DFT results

| Formula | Symmetry | Case | Functional | Remark | Result | experimental value |
|---|---|---|---|---|---|---|
| wurtzite aluminium nitride | P63mc | Ag_{Al} center, energetically preferred configuration in each charge state | r²SCAN | not checked against measurements | transition level above valence band (0/-1) 1.35 eV; pressure coefficient of the transition level's height above the valence band (0/-1) 6 meV/GPa; pressure coefficient of the transition level's depth below the conduction band (0/-1) 37 meV/GPa | - |
| ordered inverse spinel dizinc stannate | P4122 | Hf_{Zn} center, Wyckoff 4a site, 6-fold coordinated by O, mean neighbour distance 2.13 Å | r2SCAN with HSE06 band edges + a hydrogenic model with r2SCAN's band mass | spin-orbit coupling matters here, and is left out; less sure for a partly filled d or f shell; the host's gap may be too narrow | transition level above valence band (+2/+1) 3.16 eV; transition level below conduction band (+2/+1) 0.11 eV; transition level above valence band (+1/0) 3.24 eV; transition level below conduction band (+1/0) 0.03 eV | - |
| c-elemental silicon | - | Cu_{Si} center, energetically preferred configuration in each charge state | DD-r2SCAN | the spin is unsure | transition level above valence band (+1/0) 0.15 eV; pressure coefficient of the transition level's height above the valence band (+1/0) -2 meV/GPa; pressure coefficient of the transition level's depth below the conduction band (+1/0) -15 meV/GPa | Si (diamond, Fd-3m): defect level above the valence band = 0.24 eV (for Cu, donor) |
| sinoite (disilicon dinitride oxide) | - | Zn_{i} center | HSE06 | a lower state may be missing; the host's gap may be too narrow; this method missed its lab check | transition level above valence band (+2/+1) 3.00 eV; transition level below conduction band (+2/+1) 3.60 eV; transition level above valence band (+1/0) 3.45 eV; transition level below conduction band (+1/0) 3.14 eV; transition level above valence band (0/-2) 5.77 eV; transition level below conduction band (0/-2) 0.83 eV | - |
| tetragonal barium metatitanate | P4mm | Si_{O} center, lattice site of multiplicity 1 and Wyckoff letter b, bonded to 2 Ti, bond lengths averaging 2.05 Å | DD-RSH-CAM | the perfect host is probably unstable at 0 K | transition level above valence band (+4/+2) 3.60 eV; transition level below conduction band (+4/+2) 0.76 eV; transition level above valence band (+2/+1) 3.69 eV; transition level below conduction band (+2/+1) 0.67 eV | - |
| zinc-blende AlAs | F-43m | K on Al's site | HSE06 | may be too deep; not converged with the cell's size | transition level above valence band (0/-1) 0.86 eV; transition level below conduction band (0/-1) 1.22 eV; transition level above valence band (-1/-2) 1.56 eV; transition level below conduction band (-1/-2) 0.53 eV | - |
| lead zirconate titanate 50/50 | R3m | As_{i} center | HSE06 | a lower state may be missing; a charge may not be stable; the host's gap is unsure; this method missed its lab check | transition level above valence band (+3/+2) 2.40 eV; transition level below conduction band (+3/+2) 1.53 eV; transition level above valence band (+2/+1) 2.54 eV; transition level below conduction band (+2/+1) 1.39 eV | - |
| HfZrO4 | P21 | B on O's site, an ordered alloy, on the 2a site with 2 Zr + 1 Hf + 1 O neighbours at a mean 2.21 Å | r2SCAN with HSE06 band edges | a charge may not be stable; the host's gap may be too narrow | transition level above valence band (+3/+2) 3.62 eV; transition level below conduction band (+3/+2) 2.09 eV; transition level above valence band (+2/+1) 3.73 eV; transition level below conduction band (+2/+1) 1.98 eV; transition level above valence band (+1/0) 3.95 eV; transition level below conduction band (+1/0) 1.76 eV | - |